DFT results

NbW3Mo6 [P21/m], (100) surface, 14.9 Å film by HSE06 => WF 3.42 eV
Ba₃In₂O₅Cl₂ [I4/mmm, No. 139], neutral v(Cl), simulation box of 24 atoms by r2SCAN+D3(BJ)-ATM (remark: doubtful) => net magnetic moment of the simulation cell (spin only) 0.375 μ_B, largest local spin magnetic moment μ_spin 0.015 μ_B
TiP2S6 [R3], neutral Li interstitial, 36-atom cell, from the pure elements by rVV10 => energy of formation -2.12 eV
MoNi₂Si₃ [R3m, No. 160] by GGA-PBEsol => ΔHf -0.31 eV per atom
TaPO₅ [P4/nmm, No. 129], neutral v(Ta), simulation box of 28 atoms by r2SCAN-L => net magnetic moment of the simulation cell (spin only) 5 μ_B
Hf₂Si [I4/mcm, No. 140] by r²SCAN => cell length a 6.555 Å, c 5.175 Å [expt.: a = 6.48, c = 5.21 Å (tetragonal)]
ordered Ag₂SiTe₀.₅Se₂.₅ [Cm, No. 8] by r²SCAN => mass per unit volume 5.439 g/cc, average nearest-neighbor distance 2.416 Å, cell length a 7.478 Å, cell parameter along the b axis 12.22 Å, c 7.474 Å, conventional-cell β 115.4 degrees
chalcopyrite AgAlTe₂, Cr(Ag), substitution level 1/8 by r2SCAN+rVV10 => substitution energy E_sub 0.47 eV